Calculated properties

Crystal; Space group; Functional; Remark; Result
K2TcI2Br4; C2/m, #12; r2SCAN+rVV10; -; "antiferromagnetic-to-paramagnetic transition temperature 16 K; mean-field estimate of the ordering temperature 27 K; paramagnetic Curie temperature θ_p -59 K; magnon bandwidth 7.4 meV; fastest spin-wave speed 6.0 km s⁻¹"
RbTlCuI3; Cmcm, #63; r2SCAN+rVV10; -; E_form -0.83 eV per atom
MoCrAs4; Cm, #8; DFT (r2SCAN); metallic, and in good metals electrons carry most of the heat; "Pugh ratio (K/G) 1.30; speed of sound (longitudinal) 5.48 km s⁻¹; transverse sound velocity 3.37 km s⁻¹; mean sound speed 3.72 km s⁻¹; θ_Debye 433 K; minimal lattice thermal conductivity (k_min) 1.0 W/m·K"
YCrF5; P21/c, #14; r2SCAN+U; -; "calculated direct band gap deformation potential ∂E_g,dir/∂ln V 1.01 eV; fractional change in magnetic moment per fractional change in volume 0.02; modulus of hydrostatic compression 23.2 GPa"
Zr10GaSb6; P-31m, #162; DFT (r2SCAN); -; "V_zz at the Ga nucleus -3.44 ×10²¹ V/m²; gallium electric field gradient (EFG) asymmetry parameter 0.00; modulus of the gallium nuclear quadrupole coupling e²Qq/h 14.2 MHz; highest Ga NQR frequency 7.10 MHz; V_zz at the Sb nucleus 7.84 ×10²¹ V/m²; antimony electric field gradient (EFG) asymmetry parameter 0.78"
MoZn6; Fm-3m; DFT (r2SCAN); -; "ε_1 at 633 nm 13; imaginary part of the relative permittivity at 633 nm 14"
RbPuSnBr6; P312, #149; r2SCAN+U; -; magnetic moment at the Pu site 4.81 Bohr magnetons
KNaNpO3; P21/m; r2SCAN+U; -; net magnetization 0.35 T
Fr2CuF6; I4/mmm, #139; DFT (r2SCAN); -; "conduction-band effective mass parallel to the ab plane 15 m₀; effective electron mass in the c direction 11 m₀"
SrFeNiAs2; I-4m2, #119; DFT (r2SCAN); -; "elastic constant C11 143 GPa; elastic constant C12 30.4 GPa; elastic constant C13 54.2 GPa; elastic constant C33 73.6 GPa; elastic constant C44 33.9 GPa; elastic constant C66 35.1 GPa"
Y2Pd2Pt4Si; I4/mmm; DFT (r2SCAN); -; "ε_1 at 633 nm -1.9; imaginary part of the relative permittivity at 633 nm 23"
La6Ag3Zn; P21/m, #11; DFT (r2SCAN); -; "Zn 3d orbital occupancy per atom 9.9; zinc 3d band centre (filled states only, Fermi level at zero) -7.08 eV"